Relaxed structures from a DFT study of Sc on Si's site next to interstitial F in SiC (P63mc); 4H polytype, on the quasi-cubic site of Si

They can include metastable forms, forms that only their symmetry keeps from distorting, and reference structures, such as a clean host or a free molecule. Many lattices were held, and may come from another functional. Learned potentials proposed many of the starting structures, and made any amorphous part.

A supercell with the defect (80 C, 1 F, 1 Sc and 79 Si atoms, charge +1, net moment 1 μB), relaxed in HSE06:
161
Lattice="-6.1558 10.6622 0 7.6948 -2.6655 -10.0772 -12.3116 -5.3311 0" pbc="T T T"
Si -7.685 -2.66 -10.073
Si -1.534 -2.645 -10.074
Si -9.186 -0.04 -10.062
Si -3.083 -0.005 -10.072
Si 0.002 0.004 -10.075
Si -1.554 2.644 -10.073
Si -4.599 2.668 -10.074
Si 1.54 2.659 -10.075
Si -0.052 5.275 -10.071
F -10.763 2.209 -9.137
C -6.154 -5.336 -8.2
C -3.077 -5.338 -8.199
C -7.695 -2.661 -8.187
C -4.623 -2.668 -8.196
C -1.54 -2.661 -8.184
C 1.537 -2.665 -8.188
C 4.632 -2.667 -8.192
C -9.235 0.017 -8.172
C -6.162 0.005 -8.188
C -3.081 -0.001 -8.184
C 0.001 0.003 -8.187
C 3.082 -0.001 -8.188
C -7.706 2.668 -8.178
C -4.614 2.668 -8.186
C -1.539 2.664 -8.185
C 1.539 2.674 -8.185
C -6.157 5.329 -8.19
C -3.076 5.333 -8.198
C 0.003 5.346 -8.182
C -10.772 2.634 -7.754
Si -6.159 -3.554 -7.562
Si -3.084 -3.555 -7.574
Si -0.003 -3.558 -7.568
Si -4.625 -0.892 -7.567
Si -1.539 -0.885 -7.56
Si 1.537 -0.886 -7.565
Si 4.622 -0.892 -7.562
Si -6.151 1.782 -7.555
Si -3.082 1.776 -7.559
Si 0.001 1.775 -7.559
Si 3.08 1.778 -7.564
Si -7.694 4.444 -7.552
Si -4.617 4.444 -7.561
Si -1.544 4.44 -7.563
Si -3.078 7.108 -7.574
Si -4.616 -6.163 -7.513
Si -7.692 -0.893 -7.548
Si 1.538 4.45 -7.549
Si -9.153 1.745 -7.403
Si -0.079 7.073 -7.412
C -7.685 -6.232 -5.67
C -9.234 -3.554 -5.672
C -6.162 -3.565 -5.665
C -3.096 -3.569 -5.684
C -10.774 -0.871 -5.661
C -7.698 -0.895 -5.655
C -4.632 -0.899 -5.678
C -1.542 -0.89 -5.66
C 1.538 -0.888 -5.663
C -6.153 1.777 -5.657
C -3.082 1.775 -5.669
C 0 1.777 -5.658
C -7.696 4.437 -5.653
C -4.616 4.442 -5.664
C -1.54 4.448 -5.676
C -6.159 7.102 -5.676
C -3.069 7.103 -5.683
C -12.343 1.759 -5.564
C -9.199 1.761 -5.556
C -10.773 4.436 -5.632
Si -1.56 -2.683 -5.088
Si -3.1 -0.007 -5.072
Si 3.095 -0.004 -5.07
Si -1.545 2.678 -5.07
Si 1.544 2.683 -5.066
Si -4.604 7.983 -5.088
Si -6.158 -5.334 -5.028
Si -7.695 -2.672 -5.038
Si -4.626 -2.673 -5.049
Si -12.32 -0.016 -5.005
Si -9.225 -0.016 -4.999
Si -6.16 -0.002 -5.039
Si -0.001 0 -5.044
Si -13.868 2.668 -5.007
Si -10.771 2.655 -4.991
Si -7.67 2.671 -4.995
Si -4.614 2.667 -5.039
Si -9.231 5.326 -5.03
Si -6.154 5.33 -5.042
Si -3.077 5.331 -5.049
C -9.19 -5.342 -3.195
C -4.623 -2.672 -3.157
C -10.762 -2.622 -3.193
C -6.17 -0.002 -3.15
C -3.126 -0.014 -3.197
C -1.546 2.706 -3.198
C -3.072 5.334 -3.16
C -7.737 7.957 -3.211
C -4.579 7.965 -3.211
C -7.696 -2.669 -3.146
C -12.313 -0.005 -3.129
C -9.233 0.001 -3.125
C -0.002 -0.009 -3.099
C -13.857 2.67 -3.129
C -10.774 2.662 -3.12
C -7.683 2.673 -3.12
C -4.616 2.667 -3.146
C -12.303 5.327 -3.144
C -9.237 5.318 -3.146
C -6.153 5.331 -3.148
Si -6.159 8.732 -2.68
Si -10.626 -4.357 -2.592
Si -1.684 0.97 -2.6
Si -7.671 -4.443 -2.513
Si -12.311 -1.776 -2.523
Si -9.22 -1.761 -2.505
Si -6.158 -1.777 -2.52
Si -3.089 -1.781 -2.544
Si -13.851 0.89 -2.512
Si -10.773 0.885 -2.501
Si -7.696 0.893 -2.506
Si -4.642 0.888 -2.518
Si -9.233 3.549 -2.504
Si -15.388 3.559 -2.528
Si -12.311 3.556 -2.504
Si -6.148 3.557 -2.505
Si -3.084 3.571 -2.522
Si -10.768 6.215 -2.518
Si -7.705 6.194 -2.526
Si -4.604 6.205 -2.531
Sc -0.003 -0.036 -0.895
C -6.154 8.458 -0.817
C -10.549 -4.298 -0.746
C -1.761 1.036 -0.75
C -12.31 -1.775 -0.632
C -6.154 -1.774 -0.625
C -9.212 -1.733 -0.615
C -13.85 0.899 -0.62
C -10.776 0.891 -0.613
C -7.699 0.903 -0.616
C -4.654 0.884 -0.621
C -9.239 3.544 -0.613
C -15.398 3.569 -0.63
C -12.31 3.559 -0.613
C -6.153 3.558 -0.613
C -3.093 3.591 -0.626
C -13.81 6.216 -0.617
C -10.76 6.22 -0.623
C -7.713 6.18 -0.626
C -4.604 6.198 -0.628
C -9.226 8.893 -0.643
Si -7.692 -2.664 -0.004
Si -10.745 -2.636 -0.021
Si -12.314 0.002 -0.006
Si -6.175 0.001 -0.001
Si -3.103 0.016 -0.016
Si -13.849 2.673 0
Si -4.616 2.666 -0.004
Si -1.557 2.695 -0.02
Si -15.365 5.354 -0.006
Si -10.776 7.997 -0.009
